Simulation summary

compound, space group, case, functional, result
CaMnF6 (calcium manganese fluoride), "Fm-3m, cubic", "(001) surface plane, 12.1 Å film", r²SCAN, net spin moment 0.4 μB per atom
AgRh3Ni4Pt, Cm, -, PET-OMat-S (machine-learned potential), heat of formation 0.1 eV per atom